Calculated properties

We ran transition-state theory on rev-vdW-DF2//r2SCAN+rVV10 on bis(ethylcyclopentadienyl)ruthenium adsorbed on a full inhibitor layer of acetylacetone (enol) (bound by Hacac → C5H7O2* + ½ H2; 2.7 per nm²) on bare Co(0001) surface (cell footprint 1.47 nm², gas pressure set to 10 Pa) (remark: not checked against measurements; with estimated vibrations) and found that its log10 of the equilibrium fractional coverage by the intact molecule, ignoring reactions (250 °C) is -8.8.
We ran PBEsol on the band of the bend of SiH bonded to three Si (8 modes per cell) on Si(100)-(2×1):H,OH (one of each per dimer, OH at the same end of every dimer in a row) (A$_{cell}$ = 1.2 nm²) (remark: not checked against measurements; rough, from few k-points) and found that its infrared intensity (per cell, summed over both in-plane directions) is 2200 km/mol.
When a Si atom (bonded to 4 Si at 2.35 to 2.42 Å; 1.3 Å from the defect's centre; 0.5 Å into the Si from the interface) at an O vacancy (charge 0; 0.6 Å into the amorphous SiO2 from the interface) in a stack of SiO$_2$-covered Si(110) is calculated with HSE06 ΔSCF (remark: atoms' shifts narrowly missed their lab check; one small model of the interface; the frozen core made Si's shifts 12% too large in test molecules), the core-level Si 2p binding-energy shift (relative to the same atom without the defect) is -0.66 eV.
When a C atom (bonded to H, N and 2 C; one of 2 alike) of intact adsorbed SiH3(NiPr2) on OH-terminated amorphous HfO$_2$ (6.7 OH nm⁻²) (adsorption density 0.84 nm⁻²) is calculated with PBEsol ΔSCF on r2SCAN+rVV10 geometries (remark: not checked against measurements; one small patch, and a learned potential made the glass), the core-level C 1s binding-energy shift (relative to C bonded to H, N and 2 C in gaseous SiH3(NiPr2)) is -0.94 eV.
When Pd_4 on the (101) face of α-cristobalite SiO$_2$, single silanol number 4.9 OH/nm² (not reacted with the substrate) is calculated with HSE06+D3(BJ)//r2SCAN+rVV10 (remark: the same calculation in r2SCAN+rVV10 missed its lab check; may include a change of the surface itself; the flat form isn't level), the energy of the heaped or upright form less the flat-lying form is -1.52 eV.
When N on S's site beside N on S's site in the same plane in free-standing monolayer 2H-WS2 is calculated with HSE06 (remark: such values missed their lab check), the transition level above valence band (+1/0) is -0.24 eV, the transition level below conduction band (+1/0) is 2.60 eV, the transition level relative to the vacuum level (+1/0) is -6.35 eV, the transition level above valence band (0/-1) is 1.12 eV, the transition level below conduction band (0/-1) is 1.25 eV and the transition level relative to the vacuum level (0/-1) is -5.00 eV.
When the reaction Ru(EtCp)2 → C14H17Ru* + H* (by C-H scission; Ru(EtCp)2 = bis(ethylcyclopentadienyl)ruthenium) at a full inhibitor layer of butanal (bound by butanal → C4H7O* + ½ H2; 5.9 per nm²), less one molecule per cell, on bare Mo(110) surface (slab cell with a surface area of 1.54 nm²) is calculated with r2SCAN+rVV10 (remark: not checked against measurements), the transition-state energy (relative to the separated reactants) is 1.25 eV, the activation barrier (from the adsorbed state) is 1.95 eV, the shift of the transition-state energy by the inhibitor (inhibited less uninhibited surface, each at its best site) is 4.34 eV and the reaction energy (from the separated reactants to the adsorbed products) is 0.45 eV.
We ran scalar-relativistic CCSD(T) on a neutral P atom interacting with a neutral Re atom in vacuum (lowest state found, E(AB) − E(A) − E(B)) (remark: not checked against measurements; lacks spin-orbit coupling, which matters here) and found that its interaction energy (0.9 Å apart) is 195.5 eV, its interaction energy (1 Å apart) is 121.6 eV, its interaction energy (1.1 Å apart) is 76.59 eV, its interaction energy (1.2 Å apart) is 49.00 eV, its interaction energy (1.3 Å apart) is 30.66 eV and its interaction energy (1.4 Å apart) is 17.87 eV.
When F added to a threefold-coordinated Si atom (bonded to three C) near the 4H-SiC(1$\bar{1}$00)–SiO$_2$ interface (0.4 Å deep in the 4H-SiC, measured from interface 2) is calculated with HISS (remark: one site in one model; shallow levels aren't counted; a lower structure may be missing), the stable charge across the gap of 4H-SiC is 0.00 e.
When the reaction Ru(tmm)(CO)3 → Ru(tmm)(CO)2* + CO* (Ru(tmm)(CO)3 = tricarbonyl(trimethylenemethane)ruthenium) at a full inhibitor layer of aniline (bound by aniline → C6H6N* + ½ H2; 1.9 per nm²) on bare Ru(0001) (1.57 nm² cell, gas at 10 Pa) is calculated with transition-state theory on optB88-vdW//r2SCAN+rVV10 (remark: not checked against measurements; the product can fall back, so it assumes a further step that takes 1 s; with estimated vibrations), the log10 of the net rate per site in s⁻¹, ignoring competing reactions (150 °C) is 2.1, the log10 of the net rate per site in s⁻¹, ignoring competing reactions (250 °C) is 1.7 and the log10 of the net rate per site in s⁻¹, ignoring competing reactions (350 °C) is 1.4.
We ran r2SCAN+rVV10 on yttrium-doped Hf$_{0.5}$Zr$_{0.5}$O$_2$, monoclinic P21/c polymorph, 18.8% cation-site substitution, 4.69% of O sites vacant as compensation (σ = 0, single SQS configuration, Hf$_{13}$Zr$_{13}$Y$_6$O$_{61}$) (remark: not checked against measurements) and found that its Hill bulk modulus is 179 GPa and its Hill shear modulus is 86 GPa.
When gaseous MgCl(SMe) (name: chloro(methanethiolato)magnesium) is calculated with binary-encounter-Bethe (BEB) theory on Hartree-Fock orbitals with an ωB97M-V threshold (remark: not checked against measurements), the total electron-impact ionization cross section at 10 eV is 0.214 Å², the total electron-impact ionization cross section at 12 eV is 0.926 Å², the total electron-impact ionization cross section at 15 eV is 2.84 Å², the total electron-impact ionization cross section at 20 eV is 5.97 Å², the total electron-impact ionization cross section at 30 eV is 9.79 Å² and the total electron-impact ionization cross section at 50 eV is 12.4 Å².